La3ZnO4 in #215 by GGA-PBEsol -> ΔH_f -2.42 eV/atom